Calculated properties

| Compound | Symmetry | Theory | Tc with μ* = 0.10 [K] | Tc with μ* = 0.16 [K] |
|---|---|---|---|---|
| Heusler Rh2CuSn | Fm-3m | r2SCAN | 0.00 | 0.00 |
| AlTiN2 | #123 | r2SCAN | 3.9 | 1.1 |
| NiP | Cmc21 | r2SCAN | 0.00 | 0.00 |
| Ta2C (ditantalum carbide) | #58 | PBEsol + spin-orbit coupling | 0.00 | 0.00 |
| Y2Sc2O | #123 | r2SCAN | 2.5 | 0.93 |
| TiGe2 (titanium digermanide) | #63 | r2SCAN | 0.00 | 0.00 |
| Heusler MgPd2Sb | - | r2SCAN | 3.4 | 2.0 |
| Zr2NiAs | #11 | r2SCAN | 0.35 | 0.00 |
| NiCu2Zn | #123 | r2SCAN | 0.00 | 0.00 |
| AuCu3-type LaTl3 | - | PBEsol + spin-orbit coupling | 2.6 | 1.3 |
| CaPtSi | #198 | PBEsol + spin-orbit coupling | 0.00 | 0.00 |
| Ni2Ga2Al | #164 | r2SCAN | 0.00 | 0.00 |
| MgPdPt4Sb | #123 | r2SCAN | 0.00 | 0.00 |
| Ni2HfSb | P63/mmc | r2SCAN | 1.5 | 0.40 |
| orthorhombic vanadium hemicarbide | - | r2SCAN | 0.18 | 0.00 |
| LaTe3 (lanthanum tritelluride) | #63 | PBEsol + spin-orbit coupling | 1.2 | 0.35 |
| Ba3Nb2O7 | #139 | r2SCAN | 0.00 | 0.00 |
| Sn4As3 | #166 | r2SCAN | 1.2 | 0.32 |
| V2CAs MAX phase | - | r2SCAN | 3.4 | 0.90 |
| Sr2NiCuSb2 | #187 | PBEsol + spin-orbit coupling | 0.00 | 0.00 |
| PtSbSe | #198 | PBEsol + spin-orbit coupling | 1.3 | 0.36 |
| Hf | P6/mmm | r2SCAN | 0.33 | 0.00 |
| CaRh6As4 | #187 | r2SCAN | 2.3 | 0.76 |
| Sc2Ru12P7 | #174 | r2SCAN | 2.0 | 0.45 |